Computed values

When methanesulfonic acid adsorbed on clean (110) surface of molybdenum (1.12 nm² cell) is calculated with rev-vdW-DF2//r2SCAN+rVV10 (remark: this method missed its lab check on desorption; a lower, reacted state exists), the molecular ΔE_ads (negative for binding) is -0.99 eV.
We ran HSE06-D3(BJ)//r2SCAN+rVV10 on bis(ethylcyclopentadienyl)ruthenium adsorbed on a full inhibitor layer of acetylacetone (enol) (bound by Hacac + OH* → C5H7O2* + H2O; 3.3 per nm²) on amorphous HfO2 with 6.7 OH per 100 Å² of surface (1.19 nm² cell) (remark: not checked against measurements; crowded by its periodic images; one patch of a glass that a learned potential made) and found that its molecular ΔE_ads (negative for binding) is -0.86 eV.
When tetrakis(ethylmethylamido)hafnium adsorbed on a full inhibitor layer of acetylacetone (enol) (bound by Hacac → C5H7O2* + ½ H2; 2.7 per nm²) on clean (111) surface of copper (1.48 nm² cell) is calculated with rev-vdW-DF2//r2SCAN+rVV10 (remark: not checked against measurements; the inhibitors move aside, over an unknown barrier), the molecular ΔE_ads (negative for binding) is -0.91 eV.
When tricarbonyl(trimethylenemethane)ruthenium adsorbed on a full inhibitor layer of trichloro(propyl)silane (bound by Si(nPr)Cl3 → SiC3H7Cl* + 2 Cl*; 1.3 per nm²), less one molecule per cell, on clean (0001) surface of ruthenium (1.57 nm² cell) is calculated with r2SCAN+rVV10 (remark: not checked against measurements), the molecular ΔE_ads (negative for binding) is -3.81 eV.
We ran r2SCAN+rVV10 on (cyclopentadienyl)tris(dimethylamido)hafnium adsorbed on a full inhibitor layer of hexafluoroacetylacetone (enol) (bound by Hhfac + NH2* → C5HO2F6* + NH3; 1.7 per nm²), less one molecule per cell, on amorphous Si3N4 with 4.3 NH2 and 4.3 NH per nm² (1.16 nm² cell) (remark: not checked against measurements; one patch of a glass that a learned potential made; the slab has a lower form) and found that its molecular ΔE_ads (negative for binding) is -1.16 eV.
We ran optB88-vdW//r2SCAN+rVV10 on bis(ethylcyclopentadienyl)ruthenium adsorbed on a full inhibitor layer of bis(dimethylamino)dimethylsilane (bound by SiMe2(NMe2)2 → SiC4H12N* + C2H6N*; 1.3 per nm²), less one molecule per cell, on clean (110) surface of tungsten (1.48 nm² cell) (remark: not checked against measurements) and found that its molecular ΔE_ads (negative for binding) is -2.76 eV.
We ran rev-vdW-DF2//r2SCAN+rVV10 on bis(ethylcyclopentadienyl)ruthenium adsorbed on a full inhibitor layer of trimethoxy(propyl)silane (bound by Si(nPr)(OMe)3 + H* → SiC5H13O2* + CH4O; 2.8 per nm²) on amorphous SiO2 with 4.1 OH per 100 Å² of surface (1.45 nm² cell) (remark: not checked against measurements; one patch of a glass that a learned potential made; the slab has a lower form) and found that its molecular ΔE_ads (negative for binding) is -0.59 eV.
We ran rev-vdW-DF2//r2SCAN+rVV10 on tricarbonyl(trimethylenemethane)ruthenium adsorbed on bare Co(0001) (0.84 nm² cell) (remark: this method missed its lab check on desorption; the adsorbed molecule has a nearly broken bond) and found that its molecular ΔE_ads (negative for binding) is -2.67 eV.
We ran HSE06-D3(BJ)//r2SCAN+rVV10 on dicarbonyl(cyclopentadienyl)cobalt adsorbed on amorphous Al2O3 with 7.2 OH per 100 Å² of surface (1.11 nm² cell) (remark: not checked against measurements; includes a surface proton's move; one patch of a glass that a learned potential made; the slab has a lower form) and found that its molecular ΔE_ads (negative for binding) is -0.94 eV.
We ran optB88-vdW//r2SCAN+rVV10 on Mo(CO)6 adsorbed on Cu2O(100) with 5.6 bridging OH per nm² (a model of copper's native oxide) (1.43 nm² cell) (remark: not checked against measurements) and found that its molecular ΔE_ads (negative for binding) is -0.58 eV.
When MoCl5 adsorbed on a full inhibitor layer of (dimethylamino)trimethylsilane (bound by SiMe3(NMe2) + H* → SiC3H9* + C2H7N; 3.0 per nm²) on hydroxylated m-ZrO2(-111) with 4.5 bridging OH/nm² (1.33 nm² cell) is calculated with rev-vdW-DF2//r2SCAN+rVV10 (remark: not checked against measurements), the molecular ΔE_ads (negative for binding) is -0.38 eV.
When MoF6 adsorbed on (111) face of TiN with a complete fluorine adlayer in the bulk-continuation nitrogen sites (0.93 nm² cell) is calculated with RPBE//r2SCAN+rVV10 (remark: not checked against measurements; includes a rearrangement of the surface), the molecular ΔE_ads (negative for binding) is -1.25 eV.
When SiHCl3 adsorbed on Si(100)-(2×1), with one H on each dimer atom (1.18 nm² cell) is calculated with optB88-vdW//r2SCAN+rVV10 (remark: not checked against measurements), the molecular ΔE_ads (negative for binding) is -0.42 eV.
When HfCl4 adsorbed on a full inhibitor layer of 3-hexyne (bound by hexyne → C6H9* + H*; 2.6 per nm²) on bare C54-TiSi2(001) (1.57 nm² cell) is calculated with optB88-vdW//r2SCAN+rVV10 (remark: not checked against measurements; the slab has a lower form), the molecular ΔE_ads (negative for binding) is -0.55 eV.
We ran ωB97M-V//r2SCAN+rVV10 on dimethylbis(methylcyclopentadienyl)hafnium adsorbed on amorphous Ta2O5 with 4.7 OH per 100 Å² of surface (1.27 nm² cell) (remark: not checked against measurements; one patch of a glass that a learned potential made; the slab has a lower form) and found that its molecular ΔE_ads (negative for binding) is -1.55 eV.
When SiH4 adsorbed on a-Si2N2O with NH2, OH and NH surface densities of 1.7, 3.4 and 3.4 nm⁻² (1.18 nm² cell) is calculated with HSE06-D3(BJ)//r2SCAN+rVV10 (remark: not checked against measurements; one patch of a glass that a learned potential made; the slab has a lower form), the molecular ΔE_ads (negative for binding) is -0.35 eV.
When bis(dimethylamino)dimethylsilane adsorbed on amorphous TiO2 with 4.1 OH per nm² (1.46 nm² cell) is calculated with ωB97M-V//r2SCAN+rVV10 (remark: not checked against measurements; one patch of a glass that a learned potential made), the molecular ΔE_ads (negative for binding) is -1.38 eV.
When acetylacetone (enol) adsorbed on disordered RuO2 layer on Ru(0001), with 3.8 OH per nm² (a model of ruthenium's native oxide) (1.57 nm² cell) is calculated with optB88-vdW//r2SCAN+rVV10 (remark: not checked against measurements; its electronic state is in doubt; one patch of a glass that a learned potential made), the molecular ΔE_ads (negative for binding) is -1.21 eV.
We ran optB88-vdW//r2SCAN+rVV10 on MoO2Br2 adsorbed on AlN(0001), with NH2 on three in four of the top Al atoms and NH3 on the rest (1.00 nm² cell) (remark: not checked against measurements; includes a surface proton's move; the polar slab has an unscreened field) and found that its molecular ΔE_ads (negative for binding) is -0.72 eV.